First-principles data

diffusion of the pair of substitutional Cu and a vacancy on Si sites along the (112)[1-10] symmetric tilt grain boundary in C11b MoSi2 by r²SCAN (remark: not checked against measurements) => E<sub>segr</sub> vs the same defect in bulk MoSi<sub>2</sub> (<0 = bound) -2.05 eV
diffusion of the Si vacancy along the coincidence interface of tetragonal MoSi2(110) with TiN(001), 6:12 coincidence cell, rotation angle 1.7°, TiN strained by 2.7% and -3.8% by GGA-PBEsol (remark: the same calculation in r2SCAN missed its lab check; an idealized interface) => E<sub>segr</sub> vs the same defect in bulk MoSi<sub>2</sub> (<0 = bound) -1.52 eV